We ran r²SCAN on a neutral lithium interstitial in Cd3Zn2S3Se2 [Imm2] (supercell size: 30 atoms) and found that its displacement d_max of the most displaced host atom is 0.173 angstrom.
We ran HSE on the (0001) surface of Cs2ThI6 [P-3m1] (13.7 Å film) and found that its electron affinity is 2.37 eV.
When the (010) surface of Mn2GeO4 [Pbam] (4.6 Å film) is calculated with GGA-PBEsol (remark: not the ground state; doubtful: the result may have an error that comes from the set-up or the analysis), the highest spin magnetic moment among all atomic sites is 3.782 μ_B.
When Sc2HfP2 [P4/mbm] is calculated with TASK, the D(E) averaged from about 0.4 eV below to about 0.4 eV above EF is 0.592 states/eV per atom.
We ran HSE on Mg4Pd6SnPb [C2/m] and found that its cell volume per atom is 16.8 Å^3/atom.
When the (110) surface of SrPbSe2 [P4/mmm] (9.2 Å film) is calculated with HSE, the electron affinity is 3.07 eV.
When Ir6Zn5Ge [Cmmm] is calculated with PET-MAD-S 1.6 (machine-learned potential), the lowest q = 0 optical phonon frequency ν_opt (minus sign if imaginary) is 49.33 1/cm.
We ran HSE03 on the (001) surface of Ta8Pt [Fmmm] (20.5 Å slab) and found that its E_vac − EF is 4.82 eV.